HSE06-D3(BJ)//r2SCAN+rVV10 predicts that the reaction As4(g) → As4* (adsorption of a growth species) on bare AlAs(001)-c(4×4)β (1.28 nm² surface cell) (remark: not checked against measurements) has a binding energy of the adsorbate (negative if bound) of -0.95 eV.

ωB97M-V//r2SCAN+rVV10 gives the reaction InCl(g) → InCl* (adsorption of a growth species) on clean InAs(111)B(2×2) slab (surface cell area 1.92 nm²) (remark: not checked against measurements) an energy of adsorption (negative when energetically favourable) of -0.80 eV.

rev-vdW-DF2//r2SCAN+rVV10 predicts that the reaction GaCH3(g) → GaCH3* (adsorption of a growth species) on H/InN(000$\bar{1}$) (H coverage of 3/4 monolayer, surface supercell of 1.30 nm²) (remark: not checked against measurements) has an energy of adsorption (negative when energetically favourable) of -1.39 eV.

RPBE on rescaled rev-vdW-DF2 geometries gives atomic B on the TiN(100) surface (boron in the energetically favored site, area density 1.4 nm⁻²) (remark: the same calculation in rev-vdW-DF2 missed its lab check on pure metals) a ΔE_B = E(B*) + (3/2) E(H$_2$, gas) − E(*) − E(BH$_3$, gas) of 0.94 eV.

HSE06-D3(BJ) on r2SCAN+rVV10 geometries predicts that one HCl molecule on free-standing trigonal-prismatic (1H) monolayer MoS$_2$ with a vacancy cluster of one Mo and all six surrounding S (remark: r2SCAN+rVV10 missed its lab check on the few such cases measured; the molecule can also react with the sheet) has an E$_{ad}$ at the equilibrium physisorption distance (negative means bound) of -0.317 eV.

r2SCAN+rVV10 on rescaled rev-vdW-DF2 geometries gives an adsorbed S atom on the Nb(110) surface (sulfur in the energetically favored site, area density 1.6 nm⁻²) (remark: the same calculation in rev-vdW-DF2 missed its lab check on pure metals) a ΔE_S = E(S*) − E(*) − [E(H$_2$S, gas) − E(H$_2$, gas)] of -3.55 eV.

RPBE-D3(0) on r2SCAN+rVV10 geometries predicts that one Ar atom on free-standing graphene with a divacancy rebuilt as three pentagons and three heptagons (remark: r2SCAN+rVV10 missed its lab check on the few such cases measured) has an E$_{ad}$ at the equilibrium physisorption distance (negative means bound) of -0.078 eV.

rev-vdW-DF2 predicts that an adsorbed P atom on the Pd(111) surface (phosphorus in the energetically favored site, area density 1.7 nm⁻²) (remark: this method missed its lab check on pure metals) has a ΔE_P = E(P*) + (3/2) E(H$_2$, gas) − E(*) − E(PH$_3$, gas) of -2.03 eV.

BEEF-vdW on rescaled rev-vdW-DF2 geometries predicts that S_ad on ScSi(010) (Sc termination) (cell axes with c < a < b, S density 1.7 nm⁻², most stable configuration) (remark: the same calculation in rev-vdW-DF2 missed its lab check on pure metals) has a ΔE_S = E(S*) − E(*) − [E(H$_2$S, gas) − E(H$_2$, gas)] of -2.15 eV.

rev-vdW-DF2 predicts that atomic hydrogen on the (100) surface of ferromagnetic nickel (hydrogen in the energetically favored site, area density 1.8 nm⁻²) (remark: this method missed its lab check on pure metals) has an adsorption energy of H relative to ½ H$_2$(g) (negative = exothermic) of -0.49 eV.

rev-vdW-DF2 gives atomic O on the Ir(100) surface (1.7 O atoms/nm², most stable site) (remark: this method missed its lab check on pure metals; the real surface reconstructs, unlike this one) a ΔE_O = E(O*) − E(*) − [E(H$_2$O, gas) − E(H$_2$, gas)] of 0.40 eV.

BEEF-vdW on rescaled rev-vdW-DF2 geometries predicts that N_ad on Al$_3$Ti(110) (Al termination) (nitrogen in the energetically favored site, area density 1.4 nm⁻²) (remark: the same calculation in rev-vdW-DF2 missed its lab check on pure metals) has a ΔE_N = E(N*) + (3/2) E(H$_2$, gas) − E(*) − E(NH$_3$, gas) of -0.40 eV.

ωB97M-V//r2SCAN+rVV10 predicts that the reaction As4(g) → As4* (adsorption of a growth species) on clean GaAs(111)B(2×2) slab (surface cell area 1.66 nm²) (remark: not checked against measurements) has an energy of adsorption (negative when energetically favourable) of -0.62 eV.

RPBE-D3(0) on r2SCAN+rVV10 geometries gives one molecule of NO on freestanding holey graphene with one carbon hexagon removed and the 6 C atoms bordering the hole exchanged for O (remark: r2SCAN+rVV10 missed its lab check on the few such cases measured) an adsorption energy (in its physisorption well on the way in, negative if bound) of -0.154 eV and an adsorption energy (in its physisorption well on the way out, negative if bound) of -0.084 eV.

HSE06-D3(BJ)//r2SCAN+rVV10 gives the reaction InCH3(g) → InCH3* (adsorption of a growth species) on bare GaP(110) (1.25 nm² surface cell) (remark: not checked against measurements) a binding energy of the adsorbate (negative if bound) of -2.15 eV.

rev-vdW-DF2 predicts that atomic O on the Mo/Si-terminated tetragonal MoSi2(110) surface (1.9 O atoms/nm², most stable site) (remark: this method missed its lab check on pure metals) has a ΔE_O = E(O*) − E(*) − [E(H$_2$O, gas) − E(H$_2$, gas)] of -1.04 eV.

r2SCAN+rVV10 on rescaled rev-vdW-DF2 geometries predicts that atomic B on the Al-terminated NiAl(100) surface (1.5 B atoms/nm², most stable site) (remark: the same calculation in rev-vdW-DF2 missed its lab check on pure metals; the clean slab may be magnetic) has a ΔE_B = E(B*) + (3/2) E(H$_2$, gas) − E(*) − E(BH$_3$, gas) of -1.16 eV.

RPBE on rescaled rev-vdW-DF2 geometries gives atomic B on the Si-terminated MnP-type RhSi(011) surface (axes b < a < c, 1.3 B atoms/nm², most stable site) (remark: the same calculation in rev-vdW-DF2 missed its lab check on pure metals) a ΔE_B = E(B*) + (3/2) E(H$_2$, gas) − E(*) − E(BH$_3$, gas) of 0.20 eV.

rev-vdW-DF2//r2SCAN+rVV10 predicts that the reaction As4(g) → As4* (adsorption of a growth species) on clean InP(111)A-2×2 (1.80 nm² cell) (remark: not checked against measurements) has an energy of adsorption (negative when energetically favourable) of -0.62 eV.

r2SCAN+rVV10 on rescaled rev-vdW-DF2 geometries predicts that atomic Cl on the W(100) surface (1.2 Cl atoms/nm², most stable site) (remark: the same calculation in rev-vdW-DF2 missed its lab check on pure metals) has a ΔE$_{ads}$(Cl) referenced to HCl(g) − ½ H$_2$(g), exothermic negative of -2.52 eV.

r2SCAN+rVV10 on rescaled rev-vdW-DF2 geometries predicts that atomic B on the Ru(10-11) surface (1.5 B atoms/nm², most stable site) (remark: the same calculation in rev-vdW-DF2 missed its lab check on pure metals) has a ΔE_B = E(B*) + (3/2) E(H$_2$, gas) − E(*) − E(BH$_3$, gas) of -2.36 eV.